First-principles data

rev-vdW-DF2 run on indium zinc sulfide in P63mc finished: computed energy gap between occupied and unoccupied states = 0.146 eV
optB88-vdW run on Pt-Cu-Al compound Pt3CuAl2 in P4/mmm, neutral Cu vacancy, calculated in a cell of 24 atoms finished: electronic DOS in a window of about ±0.4 eV centered on the Fermi energy = 0.315 states/eV per atom